DFT results

Within r2SCAN, trigonal Y2CuGa3 (P3m1, #156) is found to have a volume of 19.8 Å³ per atom. tetragonal Y2CuZnAs2O2 (P-4m2, #115) was studied in r2SCAN (remark: metallic, and in good metals electrons carry most of the heat), where its bulk over shear modulus equals 2.10, its longitudinal sound speed equals 4.82 km/s, its transverse sound speed equals 2.60 km/s, its mean sound speed equals 2.91 km/s, its Debye temperature equals 338 K and its minimum lattice thermal conductivity equals 0.85 W/(m K). Within r2SCAN, monoclinic AgBe2Cl6 (C2/c, #15) is found to have a magnetic moment of 0.11 μB per atom. cubic MgCoRhSi (F-43m, #216) was studied in r2SCAN, where its volume equals 12.4 Å³ per atom. Within r2SCAN+rVV10, triclinic C16H13F6N5O (P1, #1) is found to have an energy above hull of 314 meV/atom, a cohesive energy of 4.92 eV/atom and a density of 1.77 g/cm³. Within r2SCAN+rVV10, CuAlP2S6 (R3) is found to have an electron effective mass of 0.36 electron masses. Gd2CuSi3 (Fmmm) was studied in r2SCAN, where its states at the Fermi level equals 0.25 per eV per atom. triclinic Na4Sn4(C2O4)3F6 (P-1, #2) was studied in r2SCAN, where its electron effective mass equals 5.10 electron masses. tetragonal Pd4Pt5Ga4 (I4/m, #87) was studied in r2SCAN, where its calculated band gap with spin-orbit coupling equals 0.00 eV. orthorhombic BaSrRhAs (Amm2, #38) was studied in r2SCAN+rVV10, where its formation energy equals -0.85 eV per atom. Within HSE06, orthorhombic PdAsSe (Pca21, #29) is found to have a calculated band gap of 0.00 eV. tetragonal La9InAl2 (P4/mmm, #123) was studied in r2SCAN, where its volume equals 31.6 Å³ per atom. trigonal U2AsON (P3m1, #156) was studied in HSE06, where its calculated least direct gap equals 1.34 eV. Within r2SCAN, orthorhombic YAg7Al5 (Imm2, #44) is found to have a mean Bader charge (Y) of 1.71 e, a mean Bader charge (Ag) of -0.83 e and a mean Bader charge (Al) of 0.81 e. monoclinic K2WO2(P2O7) (C2/c, #15) was studied in HSE06, where its calculated least direct gap equals 5.52 eV, its calculated band gap with spin-orbit coupling equals 5.45 eV and its calculated least direct gap with spin-orbit coupling equals 5.45 eV. Within r2SCAN, Ni14RuIr (Amm2) is found to have a site moments (Ru) of 0.75 μB and a site moments (Ir) of 0.39 μB.